DFT results

We ran vdW-DF-cx on Al<sub>5</sub>Co<sub>2</sub>Ti (I4/mmm, tetragonal) and found that its calculated VBM–CBM gap is 0.00 eV.
We ran DFT-PBEsol on LaPdSi2 (Cmcm) (+2.25% biaxial strain in the (001) plane) and found that its calculated VBM–CBM gap is 0.00 eV.
When infinite-layer NiLaO<sub>2</sub> (ε = +2.4% along [001], all other strain components zero) is calculated with DFT-HSE06, the calculated VBM–CBM gap is 0.00 eV.
We ran AM05 on LuCuO2 (R-3m) (-1.6% uniaxial strain along [1-100]) and found that its calculated VBM–CBM gap is 2.30 eV.
We ran DFT-HSE06 on Zn<sub>5</sub>RuSc (P4/mmm, tetragonal) (biaxial ε<sub>∥</sub> = +1.2%, (001) plane) and found that its calculated VBM–CBM gap is 0.00 eV.
When UPAs (P4/nmm, tetragonal) is calculated with WC, the calculated VBM–CBM gap is 0.00 eV.
When TaHf<sub>2</sub>Ge<sub>6</sub> (C222, orthorhombic) is calculated with AM05, the calculated VBM–CBM gap is 0.00 eV.
When Si<sub>6</sub>CSn<sub>4</sub>Ge (P1, triclinic) (at 4 gigapascals) is calculated with DFT-HSE06, the calculated VBM–CBM gap is 0.37 eV.
We ran HSE06+D3(BJ) on GePSe (C2/m, monoclinic) and found that its calculated VBM–CBM gap is 1.24 eV.
When Sc2PSe (Pmmn) (+0.75% biaxial strain in the (001) plane) is calculated with HSE12, the calculated VBM–CBM gap is 0.00 eV.
We ran DFT-r2SCAN on MnAl2Ge (Cmcm) and found that its calculated VBM–CBM gap is 0.00 eV.
When W<sub>4</sub>Nb<sub>5</sub> (P-3m1, trigonal) is calculated with DFT-PBEsol, the calculated VBM–CBM gap is 0.00 eV.